Relaxed structures from a DFT study of these cases:
- C on O's site with added H near the interface of amorphous HfO2 on amorphous InGaZnO4
- C on O's site near the interface of amorphous HfO2 on amorphous InGaZnO4

They can include metastable forms and reference structures, such as a clean host or a free molecule. Learned potentials proposed many of the starting structures, and made any amorphous part.

A periodic cell (CGa20HHf40In20O159Zn20, charge +2, net moment 1 μB), relaxed in r2SCAN:
261
Lattice="11 0 0 0 11 0 0 0 26.3517" pbc="T T T"
O 7.83 1.05 0.036
O 6.033 8.401 0.09
In 1.757 9.355 0.179
O 5.184 0.096 0.429
O 4.377 5.716 0.458
Ga 0.935 4.412 0.688
O 3.425 8.254 0.727
In 9.467 2.235 0.822
O 10.435 5.67 0.919
Zn 5.274 2.037 0.972
O 0.223 8.052 1.077
O 7.624 9.789 1.526
Zn 7.031 7.606 1.598
O 7.216 5.495 1.698
In 4.839 9.612 1.812
In 9.731 9.696 1.773
O 0.791 10.38 1.778
In 1.929 1.108 1.88
O 1.958 5.512 1.876
Zn 7.288 0.63 2.044
O 0.93 2.993 2.028
O 3.719 2.185 2.177
O 6.678 2.484 2.322
Ga 9.028 5.561 2.271
O 8.838 7.51 2.303
Ga 0.651 6.814 2.388
In 3.627 6.733 2.461
O 9.284 0.903 2.566
O 9.262 3.698 2.633
Zn 2.922 3.809 2.829
Zn 6.178 4.259 2.811
O 5.419 7.818 2.807
O 3.209 10.479 2.848
O 1.905 7.887 3.196
O 4.514 4.879 3.42
O 5.857 10.934 3.354
Ga 1.55 9.701 3.536
O 10.507 5.968 3.616
Zn 4.235 0.99 3.711
Zn 8.121 2.543 3.83
In 0.128 3.9 3.803
O 10.395 9.437 3.826
O 1.243 0.707 4.072
In 9.205 7.733 4.438
In 10.199 0.483 4.546
O 2.026 4.108 4.561
O 7.754 6.061 4.573
O 3.74 6.843 4.825
In 5.896 7.277 4.782
Ga 6.857 10.464 4.789
O 7.364 8.756 4.956
O 6.805 3.342 5.083
O 8.174 0.769 5.186
O 10.221 2.687 5.199
O 3.758 1.819 5.385
O 2.054 9.501 5.412
In 3.724 4.8 5.503
Ga 7.315 4.884 5.922
Ga 2.979 8.025 5.964
In 2.05 0.684 6.067
Zn 5.45 2.212 6.082
O 5.967 0.127 6.278
O 5.675 5.697 6.294
C 9.994 7.538 6.479
O 10.956 10.815 6.456
O 4.732 8.485 6.631
Zn 0.459 8.902 6.667
Ga 10.676 2.995 6.953
Ga 7.745 0.994 7.059
O 1.847 7.395 7.267
Ga 4.872 10.162 7.405
O 0.154 4.66 7.527
O 8.278 5.023 7.535
O 1.038 1.896 7.613
O 3.408 4.573 7.557
Ga 9.918 6.009 7.617
O 6.474 2.241 7.722
Zn 5.228 6.944 7.721
O 3.143 10.736 7.685
O 9.195 2.173 7.764
O 8.456 10.564 7.992
Zn 1.821 5.6 8.07
H 7.629 6.654 8.188
In 10.392 0.352 8.43
O 7.038 7.308 8.606
O 0.604 9.493 8.789
In 7.805 3.432 8.959
O 5.743 10.388 8.979
Zn 2 2.241 9.2
Ga 2.377 9.992 9.228
Ga 4.206 4.497 9.308
In 7.544 9.261 9.282
Zn 5.487 1.361 9.437
O 4.499 6.431 9.353
O 10.252 6.63 9.383
O 3.917 2.651 9.55
O 6.094 4.475 10.022
O 3.606 8.871 9.991
O 2.377 5.37 10.1
Ga 10.888 8.311 10.05
O 2.119 0.433 10.287
O 7.146 1.938 10.304
O 10.079 0.878 10.388
O 8.984 3.936 10.649
Ga 3.097 7.12 10.602
O 9.248 9.004 10.562
In 6.259 6.557 10.67
Ga 9.618 5.657 10.825
O 1.324 2.721 10.966
O 6.43 8.713 11.009
O 1.361 7.885 11.091
Ga 4.867 9.791 11.111
O 5.016 0.612 11.265
In 8.319 0.663 11.397
Zn 0.622 0.559 11.57
In 3.37 1.802 11.584
Ga 1.685 4.378 11.641
O 8.159 6.445 11.594
Zn 6.768 3.337 11.729
O 10.993 5.186 11.933
O 4.477 6.724 11.934
O 3.48 3.892 12.13
In 9.865 3.209 12.499
In 8.611 8.437 12.559
O 0.193 9.89 12.556
O 4.223 9.383 12.801
O 7.914 2.153 12.915
Ga 4.418 5.192 12.929
Ga 1.021 8.292 12.984
O 8.007 10.466 13.01
O 6.17 4.539 13.147
O 10.756 1.504 13.188
O 2.612 0.964 13.319
O 10.365 7.436 13.376
O 1.992 6.657 13.457
Zn 5.519 8.264 13.544
O 1.15 3.869 13.598
Zn 7.753 5.784 13.754
O 7.216 7.614 13.82
O 9.364 4.586 14.005
Zn 10.264 10.686 13.985
Hf 0.216 5.684 14.153
Zn 3.259 10.287 14.166
Hf 1.414 2.077 14.476
Hf 7.395 0.946 14.636
O 1.826 8.831 14.733
O 4.236 5.481 14.75
O 5.633 2.24 15.069
Hf 2.97 7.109 15.28
O 4.695 8.187 15.348
Hf 5.667 4.215 15.414
O 8.943 10.86 15.39
O 0.642 0.288 15.516
O 8.401 2.338 15.732
O 7.334 5.192 15.696
O 6.06 10.804 15.722
O 2.859 2.591 15.837
O 1.634 5.623 15.843
O 0.063 2.776 15.923
O 10.184 5.99 15.928
O 3.317 10.709 16.063
Hf 9.175 4.243 16.219
Hf 4.5 1.236 16.517
Hf 9.977 1.141 16.579
Hf 1.286 9.711 16.718
Hf 5.829 9.023 16.794
O 7.499 8.014 16.936
O 2.382 7.833 17.138
O 10.787 8.239 17.136
O 5.372 4.288 17.346
Hf 1.749 3.339 17.472
Hf 0.582 6.391 17.458
O 10.869 4.314 17.665
O 10.457 10.585 17.828
O 5.074 7.394 17.935
O 5.838 1.458 18.023
O 8.294 4.607 17.988
Hf 9.026 8.737 18.139
O 3.456 2.262 18.249
Hf 6.743 6.101 18.15
O 9.317 1.98 18.301
O 2.228 10.231 18.356
O 5.076 9.918 18.523
O 7.935 10.383 18.549
O 1.015 1.947 18.633
O 2.099 5.125 18.559
Hf 3.53 8.482 19.013
Hf 5.204 3.204 19.128
O 8.106 7.174 19.21
Hf 9.808 3.786 19.324
O 10.578 6.104 19.334
Hf 9.65 0.421 19.634
Hf 6.295 0.241 19.73
Hf 2.538 0.827 19.653
O 5.859 5.279 19.727
O 1.66 7.75 19.694
O 9.964 8.886 19.986
O 6.827 2.499 20.145
O 4.542 1.266 20.358
Hf 1.378 5.742 20.379
O 0.491 0.157 20.607
O 8.642 4.792 20.595
O 2.98 9.913 20.613
O 4.132 3.835 20.748
O 0.422 4.01 20.73
O 4.269 7.601 20.679
O 9.677 2.193 20.761
O 8.088 0.166 20.906
Hf 9.253 6.721 20.922
Hf 0.789 9.109 21.03
O 2.252 1.98 21.352
O 5.962 9.926 21.444
Hf 4.668 5.712 21.555
Hf 7.479 3.553 21.715
O 0.16 7.015 21.763
Hf 0.368 2.211 21.853
O 7.859 7.826 21.875
O 2.55 5.936 21.989
Hf 4.16 9.229 22.242
Hf 4.103 2.314 22.258
O 6.486 5.218 22.342
Hf 7.877 9.797 22.386
O 2.071 8.68 22.602
O 10.045 9.556 22.561
O 3.994 0.221 22.824
O 6.125 2.406 22.847
O 8.948 5.714 22.919
O 4.14 4.285 23.146
O 8.66 2.94 23.236
O 5.083 7.398 23.154
Hf 1.519 6.959 23.447
O 0.623 0.819 23.45
O 0.374 3.393 23.508
Hf 7.229 6.761 23.567
O 8.504 0.15 23.982
O 7.264 8.776 24.12
O 3.267 2.163 24.258
Hf 9.714 4.411 24.306
Hf 10.384 10.44 24.346
O 6.108 0.281 24.512
Hf 7.275 1.986 24.544
O 0.07 6.038 24.609
O 3.885 9.294 24.55
O 2.932 6.324 24.735
Hf 4.115 0.284 24.843
O 0.595 8.648 24.863
Hf 1.191 2.085 25.002
O 5.783 5.79 25.005
Hf 4.035 4.274 25.077
O 8.419 6.378 25.333
Hf 4.511 7.467 25.316
O 8.282 3.574 25.627
O 5.575 3.002 25.658
Hf 7.24 10.034 25.776
O 10.748 0.865 25.896
O 10.779 3.404 25.946
Hf 10.141 7.309 25.865
O 9.289 9.292 25.894
O 2.295 3.704 25.983
O 2.373 0.446 26.081
Zn 7.059 4.945 26.215

A periodic cell (CGa20HHf40In20O159Zn20, charge +3), relaxed in r2SCAN:
261
Lattice="11 0 0 0 11 0 0 0 26.3517" pbc="T T T"
O 7.844 1.037 0.084
O 6.061 8.416 0.108
In 1.739 9.335 0.203
O 4.408 5.747 0.442
O 5.185 0.113 0.46
Ga 0.917 4.376 0.705
O 3.443 8.282 0.681
In 9.513 2.217 0.85
O 10.411 5.634 0.879
Zn 5.244 2.062 0.98
O 0.205 8.012 1.107
Zn 6.991 7.516 1.57
O 7.619 9.801 1.555
O 7.2 5.437 1.671
In 4.832 9.593 1.813
In 9.732 9.657 1.794
O 0.792 10.343 1.818
In 1.92 1.085 1.891
Zn 7.264 0.627 2.039
O 0.833 2.909 1.998
O 1.886 5.424 1.964
O 3.697 2.181 2.192
Ga 9.023 5.519 2.199
In 3.659 6.636 2.247
O 8.78 7.473 2.287
O 6.649 2.442 2.361
Ga 0.675 6.811 2.44
O 9.251 0.885 2.594
O 9.244 3.678 2.621
O 5.396 7.787 2.783
Zn 2.949 3.795 2.886
Zn 6.231 4.246 2.916
O 3.231 10.478 2.872
O 1.977 7.878 3.145
O 5.894 10.895 3.372
O 4.532 4.877 3.456
O 10.483 5.95 3.6
Ga 1.598 9.673 3.554
Zn 4.266 0.98 3.71
In 0.122 3.875 3.779
O 10.319 9.381 3.847
Zn 8.167 2.501 3.867
O 1.233 0.678 4.076
In 9.14 7.63 4.421
O 7.645 5.992 4.515
In 10.194 0.437 4.552
O 2.004 4.029 4.592
In 5.797 7.189 4.742
Ga 6.848 10.404 4.84
O 3.683 6.821 4.876
O 6.794 3.302 5.062
O 7.3 8.67 5.099
O 8.168 0.713 5.208
O 10.171 2.683 5.173
O 3.761 1.8 5.377
O 1.997 9.476 5.443
In 3.673 4.808 5.542
Ga 7.271 4.851 5.925
Ga 2.935 8.007 6.015
In 2.033 0.714 6.068
Zn 5.444 2.191 6.079
O 5.962 0.1 6.315
O 5.634 5.641 6.323
C 10.039 7.558 6.442
O 10.96 10.88 6.481
O 4.651 8.485 6.699
Zn 0.368 8.963 6.704
Ga 10.633 3.049 6.923
H 7.436 8.203 6.952
Ga 7.745 1.008 7.066
O 1.728 7.345 7.238
Ga 4.838 10.159 7.44
O 0.068 4.737 7.476
O 8.268 4.931 7.49
O 1.021 1.977 7.597
O 3.342 4.565 7.59
Ga 9.764 6.053 7.634
O 6.456 2.244 7.729
Zn 5.458 6.993 7.726
O 3.123 10.792 7.697
O 9.186 2.194 7.76
O 7.331 7.755 7.821
O 8.472 10.617 8.027
Zn 1.745 5.584 8.07
In 10.398 0.432 8.452
O 0.59 9.541 8.799
In 7.81 3.441 8.968
O 5.707 10.421 9.029
Zn 2.012 2.315 9.166
Ga 2.351 10.046 9.23
Ga 4.227 4.551 9.283
O 4.65 6.482 9.338
In 7.551 9.272 9.264
Zn 5.482 1.408 9.432
O 10.222 6.66 9.371
O 3.928 2.695 9.559
Ga 10.879 8.336 10.038
O 3.578 8.902 9.97
O 6.107 4.472 10.05
O 2.443 5.428 10.079
O 2.099 0.483 10.29
O 7.144 1.946 10.309
O 10.081 0.932 10.415
O 9.004 3.949 10.647
Ga 3.112 7.166 10.577
O 9.242 9.038 10.564
Ga 9.633 5.667 10.814
In 6.233 6.486 10.846
O 1.323 2.791 10.928
O 6.409 8.635 10.907
Ga 4.903 9.815 11.013
O 1.353 7.901 11.083
O 5.003 0.647 11.252
In 8.322 0.668 11.402
Zn 0.618 0.554 11.581
In 3.345 1.837 11.571
Ga 1.697 4.431 11.621
O 8.188 6.475 11.582
Zn 6.758 3.331 11.751
O 0.018 5.232 11.921
O 4.42 6.756 11.959
O 3.459 3.917 12.153
In 9.893 3.217 12.48
O 0.152 9.879 12.547
In 8.663 8.467 12.566
O 4.318 9.481 12.764
O 7.919 2.169 12.914
Ga 4.368 5.224 12.966
Ga 1.022 8.292 12.975
O 7.915 10.46 12.984
O 6.154 4.611 13.107
O 10.762 1.507 13.184
O 2.594 0.976 13.302
O 10.372 7.446 13.399
O 2.002 6.662 13.459
O 1.128 3.873 13.595
Zn 5.568 8.371 13.565
Zn 7.776 5.797 13.772
O 7.223 7.621 13.769
O 9.371 4.592 13.992
Zn 10.308 10.695 14.01
Zn 3.264 10.307 14.138
Hf 0.222 5.69 14.158
Hf 1.412 2.093 14.479
Hf 7.386 0.953 14.62
O 1.853 8.859 14.699
O 4.237 5.496 14.783
O 5.626 2.254 15.049
Hf 2.978 7.133 15.281
O 4.714 8.217 15.326
Hf 5.674 4.225 15.419
O 8.941 10.866 15.36
O 0.642 0.298 15.514
O 8.386 2.341 15.734
O 7.342 5.205 15.689
O 6.058 10.82 15.723
O 2.857 2.606 15.838
O 1.637 5.649 15.838
O 0.051 2.774 15.924
O 10.182 5.996 15.927
O 3.32 10.729 16.045
Hf 9.184 4.242 16.214
Hf 4.494 1.256 16.508
Hf 9.961 1.144 16.573
Hf 1.297 9.732 16.723
Hf 5.842 9.042 16.802
O 7.51 8.036 16.928
O 2.389 7.862 17.127
O 10.795 8.255 17.126
O 5.381 4.271 17.341
Hf 1.757 3.354 17.482
Hf 0.582 6.405 17.454
O 10.879 4.327 17.655
O 10.468 10.6 17.823
O 5.072 7.404 17.903
O 5.824 1.453 18.03
O 8.301 4.614 17.977
Hf 6.763 6.105 18.146
Hf 9.038 8.753 18.139
O 9.33 1.989 18.302
O 3.462 2.272 18.254
O 2.243 10.261 18.352
O 5.096 9.914 18.539
O 7.945 10.403 18.549
O 2.108 5.14 18.553
O 1.024 1.984 18.668
Hf 3.528 8.495 19.014
Hf 5.204 3.213 19.146
O 8.117 7.182 19.199
Hf 9.827 3.789 19.32
O 10.585 6.113 19.327
Hf 9.662 0.428 19.642
Hf 6.306 0.248 19.749
Hf 2.546 0.842 19.678
O 5.848 5.29 19.703
O 1.66 7.766 19.682
O 9.973 8.919 19.98
O 6.832 2.491 20.149
O 4.548 1.272 20.367
Hf 1.389 5.756 20.377
O 0.5 0.171 20.613
O 8.639 4.79 20.567
O 2.982 9.919 20.613
O 0.428 4.027 20.73
O 4.269 7.6 20.661
O 9.673 2.209 20.771
O 4.151 3.835 20.776
O 8.099 0.168 20.918
Hf 9.264 6.711 20.917
Hf 0.796 9.12 21.033
O 2.266 1.991 21.382
O 5.97 9.929 21.448
Hf 4.681 5.718 21.576
Hf 7.523 3.53 21.716
O 0.17 7.03 21.752
Hf 0.375 2.231 21.867
O 7.88 7.833 21.855
O 2.558 5.935 21.987
Hf 4.171 9.217 22.246
Hf 4.115 2.336 22.301
O 6.518 5.201 22.298
Hf 7.9 9.785 22.393
O 2.077 8.69 22.605
O 10.047 9.563 22.574
O 4.028 0.225 22.824
O 6.153 2.412 22.871
O 8.975 5.692 22.886
O 5.088 7.383 23.103
O 4.158 4.292 23.194
O 8.687 2.929 23.26
Hf 1.532 6.961 23.443
O 0.614 0.817 23.455
O 0.394 3.398 23.515
Hf 7.258 6.734 23.553
O 8.501 0.139 24.022
O 7.26 8.767 24.119
O 3.266 2.127 24.277
Hf 9.709 4.422 24.338
Hf 10.396 10.436 24.366
O 3.941 9.274 24.517
O 6.11 0.307 24.556
Hf 7.293 1.999 24.561
O 0.094 6.035 24.602
O 2.955 6.336 24.713
Hf 4.113 0.253 24.856
O 5.869 5.831 24.888
O 0.596 8.649 24.876
Hf 1.203 2.078 25
Hf 4.018 4.357 25.151
O 8.464 6.346 25.294
Hf 4.566 7.435 25.314
O 8.278 3.57 25.648
O 5.596 3.081 25.711
Hf 7.256 10.031 25.77
O 10.767 0.843 25.917
O 10.779 3.382 25.929
Hf 10.149 7.288 25.861
O 9.289 9.28 25.921
O 2.295 3.694 26.004
O 2.378 0.412 26.098
Zn 6.899 4.842 26.214

A periodic cell (CGa20HHf40In20O159Zn20, charge +3), relaxed in r2SCAN:
261
Lattice="11 0 0 0 11 0 0 0 26.3517" pbc="T T T"
O 7.825 1.06 0.051
O 6.026 8.436 0.11
In 1.838 9.34 0.154
O 4.502 5.659 0.43
O 5.199 0.092 0.458
Ga 0.978 4.446 0.736
In 9.466 2.255 0.771
O 3.429 8.201 0.834
O 10.495 5.673 0.932
Zn 5.286 2.025 0.954
O 0.304 8.072 1.165
Zn 6.993 7.513 1.508
O 7.659 9.793 1.556
O 7.222 5.444 1.651
In 9.763 9.776 1.719
In 1.943 1.158 1.781
In 4.861 9.566 1.819
O 0.81 10.399 1.821
Zn 7.299 0.627 2.042
O 1.915 5.557 2.039
O 0.974 3.044 2.092
Ga 9.043 5.521 2.124
O 8.832 7.465 2.109
O 3.73 2.186 2.157
In 3.827 6.481 2.209
O 6.668 2.446 2.385
O 9.332 0.905 2.49
Ga 0.714 6.903 2.521
O 9.275 3.721 2.656
Zn 6.153 4.245 2.713
O 5.452 7.755 2.824
O 3.252 10.519 2.844
Zn 2.864 3.721 2.942
O 5.862 10.892 3.344
O 4.511 4.728 3.433
Ga 1.613 9.897 3.51
O 1.78 8.014 3.557
Zn 4.298 1.031 3.677
O 10.457 6.089 3.681
In 0.107 4.006 3.822
Zn 8.051 2.658 3.862
O 10.194 9.465 3.987
O 1.237 0.786 4.062
In 8.996 7.72 4.197
In 10.16 0.686 4.444
O 7.694 6.127 4.631
O 1.967 4.073 4.677
O 3.719 6.694 4.727
Ga 6.868 10.471 4.779
In 5.793 7.317 4.851
O 7.349 8.754 5.049
O 8.135 0.818 5.156
O 10.166 2.786 5.198
O 6.808 3.382 5.174
O 3.787 1.906 5.343
Ga 2.672 7.989 5.337
In 3.749 4.704 5.517
O 1.976 9.652 5.453
Ga 7.277 4.942 5.975
Zn 10.982 9.216 5.963
In 2.079 0.785 6.071
Zn 5.474 2.192 6.107
O 5.935 0.108 6.249
O 10.833 0.037 6.385
O 5.616 5.704 6.352
O 1.332 6.944 6.526
O 4.519 8.447 6.502
C 0.135 7.34 6.554
Ga 10.653 2.897 6.958
Ga 7.743 0.95 7.051
Ga 4.799 10.099 7.316
O 8.333 5.13 7.521
O 1.088 1.909 7.626
O 3.43 4.453 7.577
Ga 10.008 6.006 7.637
O 6.493 2.203 7.743
O 0.08 4.513 7.69
Zn 5.049 7.026 7.721
O 3.142 10.819 7.694
O 9.181 2.115 7.774
O 8.457 10.483 7.935
H 7.521 6.637 8.174
In 10.379 0.261 8.447
Zn 1.768 4.892 8.404
O 6.937 7.323 8.558
O 0.611 9.457 8.766
O 5.701 10.323 8.888
In 7.866 3.392 8.957
Zn 2.064 2.116 9.241
Ga 4.415 4.396 9.222
Ga 2.368 9.981 9.194
O 4.432 6.323 9.341
In 7.491 9.249 9.277
Zn 5.522 1.27 9.431
O 10.201 6.688 9.376
O 3.981 2.616 9.572
O 6.194 4.475 9.939
O 3.579 8.795 9.915
Ga 10.867 8.366 10.088
O 2.237 5.379 10.199
O 2.158 0.382 10.316
O 7.166 1.904 10.313
O 10.108 0.874 10.374
In 6.24 6.559 10.649
Ga 3.042 7.071 10.621
O 9.208 9.055 10.559
O 8.976 3.936 10.659
Ga 9.607 5.664 10.828
O 1.372 2.684 10.971
O 6.378 8.696 10.994
O 1.337 7.907 11.108
Ga 4.798 9.73 11.099
O 5.017 0.541 11.24
In 8.363 0.639 11.413
Zn 0.647 0.579 11.59
In 3.425 1.786 11.623
O 8.145 6.473 11.559
Zn 6.817 3.321 11.729
Ga 1.67 4.33 11.721
O 4.459 6.695 11.902
O 10.953 5.157 11.953
O 3.492 3.864 12.157
In 9.845 3.221 12.545
O 0.166 9.896 12.547
In 8.599 8.438 12.571
O 4.146 9.329 12.78
O 7.932 2.14 12.92
Ga 4.433 5.179 12.925
Ga 1.011 8.306 12.997
O 7.99 10.457 13.02
O 6.189 4.54 13.108
O 10.759 1.511 13.188
O 2.611 0.956 13.329
O 10.35 7.441 13.376
O 1.976 6.66 13.456
Zn 5.492 8.266 13.54
O 1.144 3.87 13.613
Zn 7.733 5.789 13.78
O 7.186 7.609 13.805
O 9.343 4.603 14.032
Zn 10.267 10.692 13.998
Hf 0.201 5.7 14.168
Zn 3.252 10.274 14.178
Hf 1.419 2.068 14.502
Hf 7.391 0.948 14.651
O 4.247 5.495 14.738
O 1.81 8.835 14.736
O 5.628 2.244 15.069
Hf 2.965 7.116 15.277
O 4.683 8.209 15.341
Hf 5.655 4.217 15.433
O 8.941 10.865 15.398
O 0.638 0.295 15.52
O 8.394 2.345 15.741
O 7.318 5.202 15.716
O 6.056 10.813 15.728
O 2.86 2.599 15.849
O 1.631 5.636 15.843
O 0.058 2.778 15.929
O 10.178 6.004 15.941
O 3.312 10.72 16.066
Hf 9.173 4.25 16.237
Hf 4.502 1.243 16.532
Hf 9.97 1.15 16.59
Hf 1.288 9.723 16.736
Hf 5.829 9.028 16.796
O 7.51 8.043 16.933
O 2.386 7.846 17.138
O 10.791 8.253 17.146
O 5.346 4.269 17.347
Hf 1.756 3.35 17.492
Hf 0.588 6.405 17.467
O 10.876 4.328 17.664
O 10.47 10.602 17.84
O 5.079 7.4 17.923
O 5.84 1.465 18.035
O 8.296 4.615 17.999
Hf 9.031 8.756 18.147
Hf 6.751 6.109 18.153
O 9.326 2 18.311
O 3.455 2.263 18.265
O 2.235 10.253 18.365
O 5.088 9.924 18.527
O 2.109 5.135 18.565
O 7.954 10.408 18.568
O 1.015 1.98 18.676
Hf 3.54 8.491 19.01
Hf 5.202 3.208 19.148
O 8.115 7.183 19.202
Hf 9.828 3.805 19.334
O 10.595 6.11 19.341
Hf 9.66 0.446 19.647
Hf 6.304 0.257 19.743
Hf 2.543 0.841 19.678
O 5.847 5.28 19.709
O 1.671 7.761 19.694
O 9.979 8.881 19.996
O 6.833 2.507 20.156
O 4.548 1.279 20.38
Hf 1.398 5.76 20.388
O 0.497 0.171 20.623
O 8.66 4.812 20.595
O 2.984 9.918 20.617
O 0.439 4.029 20.746
O 4.277 7.605 20.671
O 9.679 2.219 20.778
O 4.143 3.843 20.78
O 8.103 0.182 20.925
Hf 9.272 6.748 20.918
Hf 0.803 9.119 21.036
O 2.265 1.989 21.39
O 5.97 9.942 21.452
Hf 4.688 5.72 21.57
Hf 7.506 3.569 21.712
O 0.184 7.032 21.771
Hf 0.376 2.245 21.866
O 7.879 7.861 21.857
O 2.567 5.941 22.005
Hf 4.166 9.228 22.232
Hf 4.115 2.338 22.296
O 6.528 5.252 22.289
Hf 7.879 9.807 22.394
O 2.081 8.698 22.62
O 10.061 9.57 22.582
O 4.004 0.209 22.856
O 6.15 2.415 22.863
O 8.995 5.738 22.914
O 5.056 7.464 23.147
O 4.176 4.298 23.188
O 8.677 2.984 23.262
O 0.624 0.845 23.466
O 0.391 3.424 23.529
Hf 1.548 6.966 23.453
Hf 7.287 6.762 23.57
O 8.522 0.172 24.008
O 7.303 8.781 24.147
O 3.278 2.164 24.301
Hf 9.72 4.471 24.347
Hf 10.407 10.454 24.347
O 6.118 0.288 24.53
Hf 7.305 1.993 24.535
O 0.114 6.067 24.646
O 3.827 9.282 24.678
O 5.917 5.859 24.849
O 2.958 6.318 24.75
Hf 4.124 0.267 24.858
O 0.614 8.668 24.904
Hf 1.2 2.128 24.994
Hf 4.038 4.328 25.143
O 8.516 6.369 25.336
Hf 4.575 7.412 25.306
O 5.626 3.062 25.697
O 8.303 3.583 25.663
Hf 7.256 10.047 25.788
O 10.776 0.891 25.927
Hf 10.186 7.327 25.919
O 9.326 9.318 25.925
O 10.815 3.437 25.977
O 2.319 3.705 26.047
O 2.377 0.441 26.104
Zn 6.892 4.853 26.176
